DFT results

Ru(tmm)(CO)3 adsorbed on Ru(0001) precovered with 3.1 tmm per nm², 1.59 nm² cell, tmm: trimethylenemethane by rev-vdW-DF2 (remark: this method missed its lab check on clean surfaces; an adsorbed state may be short-lived; it binds differently on the clean surface) -> weakening of adsorption relative to the clean surface (positive if weaker) 2.93 eV
t-phase ZrO2 (P42/nmc) with 12.5% Nd (cation-site basis) and 3.12% compensating O vacancies (O-site basis), fully relaxed, single Zr28Nd4O62 SQS by HSE06 (remark: not checked against measurements; 4f levels left out) -> calculated band gap (counting any defect levels) 5.51 eV
gas-phase dissociation AlMe(OEt) → AlMe + OEt by B2GP-PLYP-D3(BJ)//ωB97X-D3(BJ) (remark: not checked against measurements; a structure keeps a stray imaginary mode) -> bond dissociation energy D_0 3.41 eV
gas-phase dissociative electron attachment e⁻ + MnMe → Mn + CH3⁻ by r2SCAN-D4//ωB97X-D3(BJ) (remark: not checked against measurements; a ground state's spin is unsure) -> thermochemical reaction threshold ΔE(0 K) 1.79 eV
hydroxyl-covered monoclinic HfO2(-111) with OH densities of 2.3 nm⁻² (terminal) and 2.3 nm⁻² (bridging), N atom (in C3H8HfN; bonded to 2 C and Hf) of the adsorbed product of the step O-H* + (O)2Hf(NEtMe)2* → (O)3Hf(NEtMe)* + HNEtMe (earlier: Hf(NEtMe)4 binds at O-H and loses NEtMe as HNEtMe, then the grafted group loses NEtMe as HNEtMe to another O-H), surface coverage 0.76 nm⁻² by PBEsol ΔSCF on r2SCAN+rVV10 geometries (remark: its lab check passed, but had no case like this; the product may have lower forms) -> N 1s core ionization energy (relative to the vacuum level of the surface with no adsorbate, calibrated using one experimental peak) 402.96 eV
ZnInGaO4 in R3m, No. 160, Au_In, ordered structure, +2 charge state by PBEsol (remark: its small supercell probably lowers the symmetry) -> shortest Au–O distance around Au (×5) 2.03 Å, Au–O bond-stretching stiffness for each of the 5 O atoms closest to Au 11.3 eV/Å², distance between Au and its 6th closest O neighbour 2.04 Å, bond-stretching force constant k between Au and its 6th closest O atom 10.8 eV/Å²
GaMe3 adsorbed on a free monolayer of WSe2, non-dissociative adsorption, θ = 0.66 nm⁻² by RPBE-D3//r2SCAN+rVV10 (remark: not checked against measurements) -> adsorption energy (negative if bound) -0.59 eV
SnF4(001) slab, reaction Sn* + F* + HI(g) → SnI* + HF(g) at a top Sn atom (originally bonded to 6 F), 1.65 nm² supercell by ωB97M-V//r2SCAN+rVV10 (remark: not checked against measurements) -> ΔE_uptake of the ligand -0.71 eV